Computed values

cubic perovskite RbCdF$_3$, +0.75% [001]/[110] shear strain
functional: PBE+SOC
electron effective mass: 0.43 m_e

ordered InSe$_{0.5}$S$_{0.5}$ [R3m, No. 160]
functional: WC
electron effective mass: 0.08 m_e

Sb2CO5 [Imm2]
functional: PBE+D3(BJ)
electron effective mass: 0.56 m_e

MgSnO$_2$ [P4mm, No. 99]
functional: r2SCAN+D3(BJ)
electron effective mass: 1.17 m_e

ZrSn2S6 [P-3m1]
functional: PBE+rVV10L
electron effective mass: 0.61 m_e

InGaZnO$_4$ [R3m, No. 160], biaxially strained by +2% in the (0001) plane
functional: PBE+U
electron effective mass: 0.20 m_e
expt.: unstrained InGaZnO4 (amorphous): electron mass = 0.34 m_e

AlB$_5$N$_3$P$_3$ [Amm2, No. 38]
functional: PBE+D3(BJ)
remark: doubtful
electron effective mass: 0.20 m_e

Ge$_2$SiN$_4$ [I-42d, No. 122]
functional: LAK
electron effective mass: 0.31 m_e

ordered W$_{0.75}$Mo$_{0.25}$Se$_2$ [P-6m2, No. 187], (0001) in-plane biaxial strain of +1%, no out-of-plane cell relaxation
functional: GGA-PBEsol
electron effective mass: 0.51 m_e

Ca2HfZrO6 [P4/mmm]
functional: r²SCAN
electron effective mass: 0.53 m_e

CaZnO$_2$ [Cmmm, No. 65]
functional: GGA-PBEsol
electron effective mass: 0.34 m_e

AuCu2I3 [P3m1], -2.4% uniaxial strain along [11-20]
functional: GLLB-SC
electron effective mass: 0.14 m_e